According to DFT-HSE06, the (010) surface of CaMgNi2In4 (space group Amm2) (6.3 Å film) has a workfunction of 3.73 eV.
According to HSE12, the (11$\bar{2}$0) facet of HgZn$_{4}$S$_{3}$Te$_{2}$ (space group R3m, No. 160) (4.1 Å film) has a theoretical energy band gap of 3.42 eV.
According to r2SCAN+rVV10, Fe substituting for Co in Ti2Mn2IrCoGe2 (space group P-4m2) (1 in 4) has a density of states within about 0.4 eV of the Fermi energy of 0.474 states/eV per atom.
At the TM level, the (110) facet of YAuAgIn (space group F$\bar{4}$3m, No. 216) (4.9 Å film) shows a workfunction of 3.88 eV.